First-principles data

a-Fe$_{60}$Co$_{24}$P$_{16}$ (at.%)
functional: DFT-r2SCAN
remark: a learned potential made the glass
density: 7.498 g/cm³
mean coordination: 12.4
mean bond length: 2.551 Å
formation energy: -0.0876 eV/atom

amorphous Si59B24Zr17 oxide
functional: r²SCAN+rVV10
remark: a learned potential made the glass
density: 2.627 g/cm³
Young's modulus: 55.1 GPa
mean coordination of the cations: 4.01
mean bond length: 1.674 Å
formation energy: -2.97 eV/atom

melt-quenched amorphous (HfO$_{2}$)$_{0.628}$(TiO$_{2}$)$_{0.309}$(Y$_{2}$O$_{3}$)$_{0.064}$
functional: r²SCAN+rVV10
remark: a learned potential made the glass
density: 7.542 g/cm³
Young's modulus: 144 GPa
mean coordination of the cations: 6.31
mean bond length: 2.091 Å
formation energy: -3.63 eV/atom

melt-quenched amorphous Si$_{0.8}$Mg$_{0.2}$O$_{1.38}$N$_{0.28}$
functional: r²SCAN+rVV10
remark: a learned potential made the glass
density: 2.576 g/cm³
Young's modulus: 95.6 GPa
mean coordination of the cations: 4.10
mean bond length: 1.739 Å
formation energy: -2.58 eV/atom

melt-quenched amorphous (Ta$_{2}$O$_{5}$)$_{0.52}$(Bi$_{2}$O$_{3}$)$_{0.48}$
functional: r²SCAN+rVV10
remark: a learned potential made the glass
density: 8.232 g/cm³
Young's modulus: 66.3 GPa
mean coordination of the cations: 5.60
mean bond length: 2.132 Å
formation energy: -2.38 eV/atom

amorphous Al43B29Zr19Si9 oxide
functional: r²SCAN+rVV10
remark: a learned potential made the glass
density: 3.202 g/cm³
Young's modulus: 100 GPa
mean coordination of the cations: 4.38
mean bond length: 1.791 Å
formation energy: -3.06 eV/atom

a-Fe$_{65}$Co$_{23}$B$_{7}$P$_{5}$ (at.%)
functional: DFT-r2SCAN
remark: a learned potential made the glass
density: 7.662 g/cm³
mean coordination: 12.4
mean bond length: 2.532 Å
formation energy: 0.00411 eV/atom

a-Fe$_{69}$Co$_{14}$B$_{17}$ (at.%)
functional: DFT-r2SCAN
remark: a learned potential made the glass
density: 7.558 g/cm³
mean coordination: 12.3
mean bond length: 2.485 Å
formation energy: 0.0349 eV/atom

amorphous Si50B35P15 oxide
functional: r²SCAN+rVV10
remark: a learned potential made the glass
density: 2.190 g/cm³
Young's modulus: 46.1 GPa
mean coordination of the cations: 3.70
mean bond length: 1.535 Å
formation energy: -2.70 eV/atom

amorphous Co48Fe24B18Y10
functional: DFT-r2SCAN
remark: a learned potential made the glass
density: 7.313 g/cm³
mean bond length: 2.545 Å
formation energy: -0.0180 eV/atom

melt-quenched amorphous Si$_{23}$P$_{7}$Te$_{50}$S$_{20}$ (at.%)
functional: r²SCAN+rVV10
remark: a learned potential made the glass
density: 3.997 g/cm³
Young's modulus: 16.5 GPa
mean coordination: 2.58
mean bond length: 2.444 Å
formation energy: -0.142 eV/atom

amorphous Ta76Nb24 oxide
functional: r²SCAN+rVV10
remark: a learned potential made the glass
density: 6.640 g/cm³
Young's modulus: 91.1 GPa
mean coordination of the cations: 5.62
mean bond length: 1.954 Å
formation energy: -2.98 eV/atom

melt-quenched amorphous As$_{38}$Te$_{62}$ (at.%)
functional: r²SCAN+rVV10
remark: a learned potential made the glass
density: 5.448 g/cm³
Young's modulus: 19.9 GPa
mean coordination: 2.50
mean bond length: 2.685 Å
formation energy: 0.121 eV/atom

amorphous Zr68La32 oxynitride with 15% N
functional: r²SCAN+rVV10
remark: a learned potential made the glass
density: 5.696 g/cm³
Young's modulus: 112 GPa
mean coordination of the cations: 6.30
mean bond length: 2.263 Å
formation energy: -3.37 eV/atom

a-Co$_{84}$B$_{16}$ (at.%)
functional: DFT-r2SCAN
remark: a learned potential made the glass
density: 8.495 g/cm³
mean coordination: 12.2
mean bond length: 2.424 Å
formation energy: 0.0596 eV/atom

a-La18.7Ti13.1Sc5.6O62.6
functional: r²SCAN+rVV10
remark: a learned potential made the glass
density: 5.299 g/cm³
Young's modulus: 99.3 GPa
mean coordination of the cations: 6.42
mean bond length: 2.285 Å
formation energy: -3.65 eV/atom

a-Ni$_{71}$Al$_{29}$ (at.%)
functional: DFT-r2SCAN
remark: a learned potential made the glass
density: 7.194 g/cm³
mean coordination: 12.1
mean bond length: 2.515 Å
formation energy: -0.294 eV/atom

melt-quenched amorphous Ge$_{6}$Sb$_{32}$Te$_{12}$Se$_{50}$ (at.%)
functional: r²SCAN+rVV10
remark: a learned potential made the glass
density: 5.190 g/cm³
Young's modulus: 19.1 GPa
mean coordination: 2.59
mean bond length: 2.643 Å
formation energy: -0.155 eV/atom

melt-quenched amorphous (HfO$_{2}$)$_{0.667}$(La$_{2}$O$_{3}$)$_{0.333}$
functional: r²SCAN+rVV10
remark: a learned potential made the glass
density: 7.731 g/cm³
Young's modulus: 109 GPa
mean coordination of the cations: 6.59
mean bond length: 2.308 Å
formation energy: -3.77 eV/atom

amorphous Si92Ti8 oxide
functional: r²SCAN+rVV10
remark: a learned potential made the glass
density: 2.273 g/cm³
Young's modulus: 65.7 GPa
mean coordination of the cations: 4.03
mean bond length: 1.637 Å
formation energy: -2.99 eV/atom

melt-quenched amorphous Ge$_{7}$Sb$_{39}$Te$_{54}$ (at.%)
functional: r²SCAN+rVV10
remark: a learned potential made the glass
density: 5.786 g/cm³
Young's modulus: 20.2 GPa
mean coordination: 2.70
mean bond length: 2.862 Å
formation energy: 0.0223 eV/atom

amorphous Si19Sb8S64.2Te8.8
functional: a learned potential
density: 2.570 g/cm³
number density: 33.04 atoms/nm³

melt-quenched amorphous (SiO$_{2}$)$_{0.601}$(Y$_{2}$O$_{3}$)$_{0.182}$(Al$_{2}$O$_{3}$)$_{0.168}$(B$_{2}$O$_{3}$)$_{0.049}$
functional: r²SCAN+rVV10
remark: a learned potential made the glass
density: 3.313 g/cm³
Young's modulus: 89.7 GPa
mean coordination of the cations: 4.70
mean bond length: 1.905 Å
formation energy: -3.22 eV/atom

melt-quenched amorphous SiO$_{1.26}$N$_{0.49}$
functional: r²SCAN+rVV10
remark: a learned potential made the glass
density: 2.543 g/cm³
Young's modulus: 118 GPa
mean coordination of the cations: 3.98
mean bond length: 1.664 Å
formation energy: -2.32 eV/atom

melt-quenched amorphous Ge$_{16}$As$_{5}$Se$_{16}$S$_{63}$ (at.%)
functional: r²SCAN+rVV10
remark: a learned potential made the glass
density: 2.841 g/cm³
Young's modulus: 12.0 GPa
mean coordination: 2.37
mean bond length: 2.223 Å
formation energy: -0.109 eV/atom

melt-quenched amorphous Sn$_{10}$As$_{50}$Sb$_{7}$Te$_{33}$ (at.%)
functional: r²SCAN+rVV10
remark: a learned potential made the glass
density: 5.560 g/cm³
Young's modulus: 27.1 GPa
mean coordination: 2.84
mean bond length: 2.693 Å
formation energy: 0.0582 eV/atom

melt-quenched amorphous Ge$_{15}$Te$_{50}$Se$_{35}$ (at.%)
functional: r²SCAN+rVV10
remark: a learned potential made the glass
density: 5.007 g/cm³
Young's modulus: 16.3 GPa
mean coordination: 2.38
mean bond length: 2.574 Å
formation energy: -0.0243 eV/atom

melt-quenched amorphous (SiO$_{2}$)$_{0.83}$(Al$_{2}$O$_{3}$)$_{0.17}$
functional: a learned potential
density: 2.320 g/cm³
number density: 69.45 atoms/nm³
mean coordination of the cations: 4.041

amorphous Al56Si26Y18 oxide
functional: a learned potential
density: 3.211 g/cm³
number density: 78.87 atoms/nm³
mean coordination of the cations: 4.68

amorphous Co65Fe23B6Zr6
functional: DFT-r2SCAN
remark: a learned potential made the glass
density: 8.235 g/cm³
mean coordination: 12.4
mean bond length: 2.545 Å
formation energy: 0.0185 eV/atom

amorphous Sn44Zn30Si14In12 oxide
functional: r²SCAN+rVV10
remark: a learned potential made the glass
density: 5.775 g/cm³
Young's modulus: 103 GPa
mean coordination of the cations: 5.09
mean bond length: 2.006 Å
formation energy: -1.90 eV/atom

melt-quenched amorphous Al$_{2}$O$_{3}$–B$_{2}$O$_{3}$ (55 mol% Al$_{2}$O$_{3}$, 45 mol% B$_{2}$O$_{3}$)
functional: r²SCAN+rVV10
remark: a learned potential made the glass
density: 2.654 g/cm³
Young's modulus: 103 GPa
mean coordination of the cations: 3.96
mean bond length: 1.661 Å
formation energy: -2.89 eV/atom